DFT results

crystal; symmetry; functional; ΔE_mix vs. F4̄3m ZnTe and F4̄3m BeTe [meV per atom]
BeZn3Te4; P-43m; PET-OMAD-S+D3(BJ) (machine-learned potential); 8.786